DFT results

At the HSE06 level, a Si vacancy near the interface of Si2N2O on Si(001) (2.3 Å into the Si from interface 1, at a site bonded to 4 Si) (remark: one site in one model; one charge is only metastable; a nearby site is lower; a lower state of another sort isn't counted; includes a wider rearrangement of the stack; not converged with the cell's size; this method missed its lab check) shows a transition level above valence band of Si (0/-2) of 1.41 eV, a transition level below conduction band of Si (0/-2) of -0.28 eV, a transition level above valence band of amorphous Si2N2O (0/-2) of 2.90 eV and a transition level below conduction band of amorphous Si2N2O (0/-2) of 2.11 eV.

According to r2SCAN, interstitial O near the interface of SiO2 on Si(001) (model 3) (0.1 Å into the Si from interface 1, bonded to 2 Si at charge 0, bonded to 2 Si at charge -2) (remark: one site in one model; one charge is only metastable; its rebonding leaves an atom further out short of a bond; the same calculation in HSE06 missed its lab check) has a transition level above valence band of Si (0/-1) of 3.44 eV, a transition level above valence band of Si (0/-2) of 2.13 eV and a transition level above valence band of Si (-1/-2) of 0.82 eV.

According to r2SCAN, a Si vacancy decorated with 3 H atoms near the interface of HfSiO4 on Si(001) (interface 1 (HfSiO4 on the upper Si(001) face), 3.1 Å into the Si) (remark: one site in one model; the same calculation in HSE06 missed its lab check) has a transition level above valence band of Si (+1/0) of 0.07 eV and a transition level above valence band of Si (0/-1) of 0.73 eV.

According to r2SCAN, interstitial Si near the interface of Si4O5N2 on Si(001) (0.3 Å deep in a-Si4O5N2 from interface 1, 1 N + 3 Si bonded in charge state +2, 1 O + 2 Si bonded in charge state -2) (remark: one site in one model; one charge is only metastable; includes a wider rearrangement of the stack; the defect moves or rebonds away from this site; the same calculation in HSE06 missed its lab check) has a transition level above valence band of Si (0/-2) of 1.82 eV.